DFT results

Within r2SCAN+rVV10, the (112) facet of tetragonal ordered AlAs0.5P0.5 in P-4m2 is found to have a surface formation energy of 1.06 J m-2.

tetragonal Mn2Fe5Al in I4/mmm was studied in PBEsol+DMFT at 600 K with a fixed double counting, where its magnetic-ion PDOS normalized to the total DOS at the poorer DMFT gap edge (0 when the gap is absent or determined by a wide band) equals 0.00 % and its average long-lived magnetic moment of the Mn atoms from DMFT equals 2.78 μB.

tetragonal AgFe2AlTe4 in I-42m was studied in HSE06 fit to orders, Monte Carlo (remark: classical, and 279 K with the quantum factor), where its Néel point from a fit to magnetic orders with the HSE06 hybrid functional equals 186 K.

Within the RPA on the spins' coupling (on r2SCAN+U's orbitals), monoclinic Li4Mn3O8 in C2/m (remark: too small to rank the orders) is found to have a RPA energy difference ΔE = E(AFM) − E(FM) of -2 meV per magnetic atom.